DFT results

1. TaZr₂HfS₈, V_S[0] defect (site 2 of 4) in a sheet, 24-atom cell, from the pure elements: PBEsol formation energy 2.9 eV